First-principles data

compound & functional & remark & dissociation energy at 0 K [eV] \\
\hline
gas-phase dissociation Sb(NMe2)3⁻ → Sb(NMe2)2 + NMe2⁻ & ωB97M-V//ωB97X-D3(BJ) & not checked against measurements; the ion is at best metastable & 1.57 \\